Simulation summary

* vanadium(II) oxide (VO) (space group P21212, orthorhombic): r2SCAN+U net magnetic moment 0.00 μB per atom
* silver hexachlororhenate(IV) (Ag2ReCl6) (space group R-3, rhombohedral): r2SCAN+rVV10 shear modulus 8 GPa, Young's modulus 23 GPa
* LuMn2Al4 intermetallic (space group I4/mmm, tetragonal): r²SCAN density 5.75 g/cm³, energy above competing phases 73 meV/atom, cohesive energy 3.94 eV/atom, states at Fermi level 0.47 per eV per atom
* SnAlGaMgAs4 (space group Pc, monoclinic): HSE06, with r2SCAN's spin-orbit correction calculated band gap in the cell 1.32 eV
* CoBe4Ga intermetallic (space group F-43m, cubic): r²SCAN calculated least direct gap 0.78 eV, calculated band gap with spin-orbit coupling 0.05 eV
* Ge3SiTe5 (space group P3m1, trigonal): r2SCAN+rVV10 density 5.95 g/cm³, energy above competing phases 66 meV/atom, cohesive energy 3.29 eV/atom, states at Fermi level 0.31 per eV per atom
* iron cobalt boride (Fe3CoB3) (space group C2/m, monoclinic): r²SCAN volume 8.5 Å³ per atom
* Ti3Nb2Sb (space group P-3m1): r²SCAN (remark: the magnetic order is undecided) net magnetic moment 0.00 μB per atom
* scandium nickel carbide (Sc3NiC4) (space group Immm, orthorhombic): r²SCAN density 4.52 g/cm³, energy above competing phases -11 meV/atom, cohesive energy 6.43 eV/atom, states at Fermi level 0.21 per eV per atom
* niobium silicide (Nb5Si2) (space group Cmmm, orthorhombic): r²SCAN density 7.33 g/cm³, energy above competing phases 92 meV/atom, cohesive energy 6.40 eV/atom, states at Fermi level 0.63 per eV per atom
* HoFeC2 (space group Amm2): r²SCAN shear modulus 97 GPa, Young's modulus 242 GPa
* rubidium vanadium fluoride (RbVF3) (space group P63/mmc, hexagonal): r²SCAN density 3.96 g/cm³, energy above competing phases 75 meV/atom, cohesive energy 4.63 eV/atom
* manganese aluminum arsenide (Mn3AlAs3) (space group P63mc, hexagonal): r2SCAN+rVV10 density 4.96 g/cm³, energy above competing phases 117 meV/atom, cohesive energy 3.68 eV/atom, states at Fermi level 0.14 per eV per atom
* copper oxide (Cu8O11) (space group Fdd2, orthorhombic): r²SCAN (remark: the magnetic order is undecided) net magnetic moment 0.08 μB per atom
* Be13Si3B6C2(10-2) surface (space group P1, triclinic): r²SCAN (remark: may be polar) surface energy 1.88 J/m²
* BiMoO3 (space group P-1): r2SCAN+rVV10 volume 15.3 Å³ per atom